## CsNa2CdF5 (space group Immm)
r2SCAN meta-GGA results
energy at which optical absorption first reaches 10 per micrometre: 6.574 eV
reflectivity at 589 nm: 3.642 %
real part of the complex refractive index at 589 nm: 1.472
optical extinction coefficient at a wavelength of 589 nm: 0.000
real part of the complex refractive index at 193 nm: 1.702
optical extinction coefficient at a wavelength of 193 nm: 0.125

## MoO3-II (space group P21/m), -0.5% biaxial strain in the (001) plane
r2SCAN+rVV10 results
energy at which optical absorption first reaches 10 per micrometre: 3.379 eV
reflectivity at 589 nm: 20.59 %
real part of the complex refractive index at 589 nm: 2.662
optical extinction coefficient at a wavelength of 589 nm: 0.000
real part of the complex refractive index at 193 nm: 1.573
optical extinction coefficient at a wavelength of 193 nm: 1.320
expt.: unstrained MoO3 (Pnma): refractive index 2.3

## Pb5Sn2S7 (space group No. 12), P = 2 GPa
HSEsol results
energy at which optical absorption first reaches 10 per micrometre: 1.494 eV
reflectivity at 589 nm: 44.57 %
real part of the complex refractive index at 589 nm: 4.597
optical extinction coefficient at a wavelength of 589 nm: 1.360
real part of the complex refractive index at 193 nm: 0.896
optical extinction coefficient at a wavelength of 193 nm: 1.842

## Pb3ZnSTe3 (space group No. 160), in the Cd3ZnSTe3 lattice
HSE06 hybrid DFT results
remark: doubtful: a control may not isolate what it is meant to, or may not be quite as described
energy at which optical absorption first reaches 10 per micrometre: 1.036 eV
reflectivity at 589 nm: 43.49 %
real part of the complex refractive index at 589 nm: 4.271
optical extinction coefficient at a wavelength of 589 nm: 1.565
real part of the complex refractive index at 193 nm: 1.223
optical extinction coefficient at a wavelength of 193 nm: 2.236

## Sn3HfS3Se5 (space group No. 156), biaxially strained by -2% in the (0001) plane
r2SCAN+rVV10 results
energy at which optical absorption first reaches 10 per micrometre: 2.140 eV
reflectivity at 589 nm: 33.15 %
real part of the complex refractive index at 589 nm: 3.662
optical extinction coefficient at a wavelength of 589 nm: 0.422
real part of the complex refractive index at 193 nm: 2.286
optical extinction coefficient at a wavelength of 193 nm: 2.427

## TiZr2S5Se (space group No. 8), -2.25% biaxial strain parallel to (001), zero out-of-plane strain
r2SCAN+D3(BJ) results
energy at which optical absorption first reaches 10 per micrometre: 1.438 eV
reflectivity at 589 nm: 40.53 %
real part of the complex refractive index at 589 nm: 3.585
optical extinction coefficient at a wavelength of 589 nm: 1.758
real part of the complex refractive index at 193 nm: 1.994
optical extinction coefficient at a wavelength of 193 nm: 1.930

## Rb2PbCd2Se4 (space group No. 12)
TASK results
energy at which optical absorption first reaches 10 per micrometre: 3.635 eV
reflectivity at 589 nm: 16.24 %
real part of the complex refractive index at 589 nm: 2.350
optical extinction coefficient at a wavelength of 589 nm: 0.000
real part of the complex refractive index at 193 nm: 1.439
optical extinction coefficient at a wavelength of 193 nm: 1.128

## chalcopyrite CuGaSe2, +1.6% biaxial strain parallel to (110), zero out-of-plane strain
HSE06 hybrid DFT results
energy at which optical absorption first reaches 10 per micrometre: 2.634 eV
reflectivity at 589 nm: 24.37 %
real part of the complex refractive index at 589 nm: 2.938
optical extinction coefficient at a wavelength of 589 nm: 0.173
real part of the complex refractive index at 193 nm: 2.377
optical extinction coefficient at a wavelength of 193 nm: 1.673
expt.: unstrained CuGaSe2 (chalcopyrite, I-42d): refractive index 2.72

## SbN9 (space group No. 148), P = 0.5 GPa
r2SCAN+D3(BJ) results
energy at which optical absorption first reaches 10 per micrometre: 3.775 eV
reflectivity at 589 nm: 16.58 %
real part of the complex refractive index at 589 nm: 2.374
optical extinction coefficient at a wavelength of 589 nm: 0.000
real part of the complex refractive index at 193 nm: 1.647
optical extinction coefficient at a wavelength of 193 nm: 2.061

## RbAlS2 (space group No. 71)
r2SCAN+D3(BJ) results
energy at which optical absorption first reaches 10 per micrometre: 5.003 eV
reflectivity at 589 nm: 10.38 %
real part of the complex refractive index at 589 nm: 1.951
optical extinction coefficient at a wavelength of 589 nm: 0.000
real part of the complex refractive index at 193 nm: 2.569
optical extinction coefficient at a wavelength of 193 nm: 1.282

## Ca2ZrTiO6 (space group No. 123)
TM results
energy at which optical absorption first reaches 10 per micrometre: 3.373 eV
reflectivity at 589 nm: 17.66 %
real part of the complex refractive index at 589 nm: 2.450
optical extinction coefficient at a wavelength of 589 nm: 0.000
real part of the complex refractive index at 193 nm: 2.066
optical extinction coefficient at a wavelength of 193 nm: 1.679

## YSc3BN5 (space group No. 44)
evGW0@PBEsol results
energy at which optical absorption first reaches 10 per micrometre: 2.009 eV
reflectivity at 589 nm: 31.46 %
real part of the complex refractive index at 589 nm: 3.452
optical extinction coefficient at a wavelength of 589 nm: 0.570
real part of the complex refractive index at 193 nm: 2.242
optical extinction coefficient at a wavelength of 193 nm: 1.413

## RbScGaF7 (space group No. 74)
r2SCAN meta-GGA results
energy at which optical absorption first reaches 10 per micrometre: 7.089 eV
reflectivity at 589 nm: 4.382 %
real part of the complex refractive index at 589 nm: 1.530
optical extinction coefficient at a wavelength of 589 nm: 0.000
real part of the complex refractive index at 193 nm: 1.780
optical extinction coefficient at a wavelength of 193 nm: 0.009

## Sn3PbO8 (space group No. 6), biaxially strained by -2% in the (001) plane
SCAN+rVV10 results
energy at which optical absorption first reaches 10 per micrometre: 2.686 eV
reflectivity at 589 nm: 17.49 %
real part of the complex refractive index at 589 nm: 2.405
optical extinction coefficient at a wavelength of 589 nm: 0.256
real part of the complex refractive index at 193 nm: 1.958
optical extinction coefficient at a wavelength of 193 nm: 0.633

## Pb2HgO2Cl2 (space group No. 12), biaxially strained by -1.2% in the (010) plane
r2SCAN+rVV10 results
energy at which optical absorption first reaches 10 per micrometre: 3.505 eV
reflectivity at 589 nm: 17.26 %
real part of the complex refractive index at 589 nm: 2.422
optical extinction coefficient at a wavelength of 589 nm: 0.000
real part of the complex refractive index at 193 nm: 2.253
optical extinction coefficient at a wavelength of 193 nm: 1.224

## Bi2AlS4I (space group No. 12), biaxially strained by +2% in the (001) plane
r2SCAN meta-GGA results
energy at which optical absorption first reaches 10 per micrometre: 2.594 eV
reflectivity at 589 nm: 31.11 %
real part of the complex refractive index at 589 nm: 3.521
optical extinction coefficient at a wavelength of 589 nm: 0.070
real part of the complex refractive index at 193 nm: 1.396
optical extinction coefficient at a wavelength of 193 nm: 1.326

## Mg2ZrTiO6 (space group No. 146)
r2SCAN meta-GGA results
energy at which optical absorption first reaches 10 per micrometre: 4.221 eV
reflectivity at 589 nm: 13.93 %
real part of the complex refractive index at 589 nm: 2.191
optical extinction coefficient at a wavelength of 589 nm: 0.000
real part of the complex refractive index at 193 nm: 2.293
optical extinction coefficient at a wavelength of 193 nm: 1.085

## PbTe (space group P63/mmc), +1% uniaxial strain along [0001]
TASK results
energy at which optical absorption first reaches 10 per micrometre: 2.312 eV
reflectivity at 589 nm: 42.76 %
real part of the complex refractive index at 589 nm: 4.777
optical extinction coefficient at a wavelength of 589 nm: 0.085
real part of the complex refractive index at 193 nm: 0.678
optical extinction coefficient at a wavelength of 193 nm: 2.181
expt.: unstrained PbTe (Fm-3m): refractive index 5.48 (at 18520 nm)

## ZrTiPd2Si2 (space group No. 160), biaxially strained by +0.8% in the (11-20) plane
DD-r2SCANH results
energy at which optical absorption first reaches 10 per micrometre: 1.853 eV
reflectivity at 589 nm: 54.78 %
real part of the complex refractive index at 589 nm: 6.073
optical extinction coefficient at a wavelength of 589 nm: 1.921
real part of the complex refractive index at 193 nm: 1.920
optical extinction coefficient at a wavelength of 193 nm: 2.587

## Sr2AgCuS2F2 (space group No. 115)
B1WC results
energy at which optical absorption first reaches 10 per micrometre: 4.016 eV
reflectivity at 589 nm: 15.55 %
real part of the complex refractive index at 589 nm: 2.302
optical extinction coefficient at a wavelength of 589 nm: 0.000
real part of the complex refractive index at 193 nm: 2.451
optical extinction coefficient at a wavelength of 193 nm: 1.488

## CdAs2 (space group No. 98), biaxially strained by +2% in the (110) plane
sX-LDA results
energy at which optical absorption first reaches 10 per micrometre: 1.751 eV
reflectivity at 589 nm: 43.94 %
real part of the complex refractive index at 589 nm: 4.664
optical extinction coefficient at a wavelength of 589 nm: 1.093
real part of the complex refractive index at 193 nm: 1.220
optical extinction coefficient at a wavelength of 193 nm: 2.186

## MgGa2SnN4 (space group No. 42)
DFT (PBEsol) results
energy at which optical absorption first reaches 10 per micrometre: 2.795 eV
reflectivity at 589 nm: 20.95 %
real part of the complex refractive index at 589 nm: 2.654
optical extinction coefficient at a wavelength of 589 nm: 0.278
real part of the complex refractive index at 193 nm: 2.588
optical extinction coefficient at a wavelength of 193 nm: 1.581

## MgHfPb2O6 (space group No. 216)
DD-RSH-CAM results
energy at which optical absorption first reaches 10 per micrometre: 4.891 eV
reflectivity at 589 nm: 13.36 %
real part of the complex refractive index at 589 nm: 2.152
optical extinction coefficient at a wavelength of 589 nm: 0.000
real part of the complex refractive index at 193 nm: 2.622
optical extinction coefficient at a wavelength of 193 nm: 0.854

## LuAlB2O6 (space group No. 148), biaxially strained by +1.6% in the (0001) plane
DFT (PBEsol) results
energy at which optical absorption first reaches 10 per micrometre: 6.080 eV
reflectivity at 589 nm: 9.769 %
real part of the complex refractive index at 589 nm: 1.909
optical extinction coefficient at a wavelength of 589 nm: 0.000
real part of the complex refractive index at 193 nm: 2.578
optical extinction coefficient at a wavelength of 193 nm: 0.253

## GaAlPAs (space group No. 25)
HSE06 hybrid DFT results
energy at which optical absorption first reaches 10 per micrometre: 3.215 eV
reflectivity at 589 nm: 28.05 %
real part of the complex refractive index at 589 nm: 3.252
optical extinction coefficient at a wavelength of 589 nm: 0.010
real part of the complex refractive index at 193 nm: 1.953
optical extinction coefficient at a wavelength of 193 nm: 3.000

## ZnGeP2 (space group Pmn21)
sX-LDA results
energy at which optical absorption first reaches 10 per micrometre: 1.973 eV
reflectivity at 589 nm: 35.77 %
real part of the complex refractive index at 589 nm: 3.893
optical extinction coefficient at a wavelength of 589 nm: 0.552
real part of the complex refractive index at 193 nm: 1.762
optical extinction coefficient at a wavelength of 193 nm: 2.717
expt.: ZnGeP2 (chalcopyrite, I-42d): refractive index 3.1 (mid-infrared)

## K2HfHF5 (space group Amm2), at 8 GPa
HSE06 hybrid DFT results
energy at which optical absorption first reaches 10 per micrometre: 7.151 eV
reflectivity at 589 nm: 5.003 %
real part of the complex refractive index at 589 nm: 1.576
optical extinction coefficient at a wavelength of 589 nm: 0.000
real part of the complex refractive index at 193 nm: 1.778
optical extinction coefficient at a wavelength of 193 nm: 0.000

## B20 RuGe (space group No. 198), uniaxial [001] strain of +0.75%
DFT-LDA results
energy at which optical absorption first reaches 10 per micrometre: 0.297 eV
reflectivity at 589 nm: 54.91 %
real part of the complex refractive index at 589 nm: 4.516
optical extinction coefficient at a wavelength of 589 nm: 3.104
real part of the complex refractive index at 193 nm: 2.570
optical extinction coefficient at a wavelength of 193 nm: 2.912

## YbI2 (space group No. 58), under +5.4% shear between [001] and [100]
EV93 results
energy at which optical absorption first reaches 10 per micrometre: 5.037 eV
reflectivity at 589 nm: 11.31 %
real part of the complex refractive index at 589 nm: 2.014
optical extinction coefficient at a wavelength of 589 nm: 0.000
real part of the complex refractive index at 193 nm: 2.391
optical extinction coefficient at a wavelength of 193 nm: 1.594

## LiAlSe2 (space group No. 43)
DSH results
energy at which optical absorption first reaches 10 per micrometre: 5.486 eV
reflectivity at 589 nm: 13.21 %
real part of the complex refractive index at 589 nm: 2.142
optical extinction coefficient at a wavelength of 589 nm: 0.000
real part of the complex refractive index at 193 nm: 3.017
optical extinction coefficient at a wavelength of 193 nm: 1.088

## LaYTa2O8 (space group No. 3)
DFT (PBEsol) results
energy at which optical absorption first reaches 10 per micrometre: 4.479 eV
reflectivity at 589 nm: 15.98 %
real part of the complex refractive index at 589 nm: 2.332
optical extinction coefficient at a wavelength of 589 nm: 0.000
real part of the complex refractive index at 193 nm: 2.434
optical extinction coefficient at a wavelength of 193 nm: 1.151

## BaBi2HfO6 (space group No. 146), in the SrBi2HfO6 lattice
r2SCAN meta-GGA results
energy at which optical absorption first reaches 10 per micrometre: 3.470 eV
reflectivity at 589 nm: 18.03 %
real part of the complex refractive index at 589 nm: 2.476
optical extinction coefficient at a wavelength of 589 nm: 0.000
real part of the complex refractive index at 193 nm: 2.137
optical extinction coefficient at a wavelength of 193 nm: 1.500